Simulation summary

When monoclinic Li4PdGeO6 [C2] is calculated with r²SCAN + spin-orbit coupling, the spin-orbit-induced spin splitting in the valence band is 12 meV, the valence-band linear Rashba/Dresselhaus spin-splitting coefficient is 0.08 eV Å and the conduction-electron spin splitting is 7 meV.